First-principles data

When a Zn atom (bonded to 5 O; 3.28 Å from the defect) at an O vacancy holding one H (charge -1; as H on metal; the missing O was bonded to 2 In and 1 Ga; nearest metals In at 1.9 Å, Ga at 1.9 Å, In at 2.4 Å, Zn at 2.6 Å and Zn at 3.3 Å) in amorphous mixed oxide of indium, gallium and zinc in the atomic proportions 2:1:3 is calculated with r²SCAN (remark: not checked against measurements; a learned potential made the glass; it may ionize in a larger cell; metals trap two of the electrons, and in HSE06 such forms are almost never as stable as charge +1; without the cell's charged background, about 0.2 eV higher per unit of positive charge; with the core hole its sign may differ), the Zn 1s XPS binding energy shift (initial-state approximation) referenced to the mean of all Zn sites in the defect-free film is -0.41 eV and the Zn 1s binding energy shift in the initial-state approximation, relative to the same atom without the defect is 0.16 eV.